First-principles data

gas-phase reaction Ru(dmbd)(CO)2 + Si(OH)(NH2)3 → RuH(OSi(NH2)3)(dmbd)(CO)2, second reactant: a molecular model of a silanol on nitride; surface modeled: silicon nitride; dmbd: 2,3-dimethylbutadiene by ωB97X-D3(BJ) (remark: the new group bends back onto the metal, which a surface may not allow; the path may end in a higher isomer of the product) => reaction entropy at 298 K and 1 bar -207.0 J/(mol K), zero-point contribution to the reaction enthalpy 4.8 kJ/mol